Simulation summary

compound	case	theory	remark	net number of Ru atoms deposited per unit area per cycle at 100 °C [atoms/nm²]	net number of Ru atoms deposited per unit area per cycle at 200 °C [atoms/nm²]	net number of Ru atoms deposited per unit area per cycle at 300 °C [atoms/nm²]
RuOF4/(CH3)2NNH2 thermal ALD process for Ru on Ru(0001)	doses: 10 Pa for 2 s then 100 Pa for 10 s, with 5 s purges	a mean-field microkinetic model on optB88-vdW//rev-vdW-DF2 (worse than guessing on published processes)	this model missed its lab check; no growth of Ru, with solid RuO2 favoured; that may be false, as this functional puts deposition too far uphill	0.00	0.00	0.00